Calculations on boundary diffusion of O along the Σ13 (510)[001] symmetric tilt GB in body-centered cubic Mo with RPBE (remark: the same calculation in r2SCAN missed its lab check; the path in the bulk is nearly flat, and its top is unsure) yield an activation energy in the easiest direction minus the bulk value of 0.48 eV.

With RPBE, we obtain for Cl diffusion along the Σ3 (112)[1-10] symmetric tilt grain boundary in fcc Rh (remark: the same calculation in r2SCAN missed its lab check; may depend on the cell's width) an activation energy in the easiest direction minus the bulk value of -1.27 eV and a segregation-corrected activation energy difference, Qgb + E_seg − Q_bulk (easiest direction) of -2.30 eV.

With RPBE, we obtain for Ge diffusion along the coincidence interface of Cu(111) with Ti-terminated TiN(111) (matched at 4:3 surface cells, rotated by 30°, TiN strained by -2.4% and -2.4%) (remark: the same calculation in r2SCAN missed its lab check; an idealized interface; may depend on the cell's width) an activation energy in the easiest direction minus the bulk value of -0.45 eV and a segregation-corrected activation energy difference, Qgb + E_seg − Q_bulk (easiest direction) of -0.96 eV.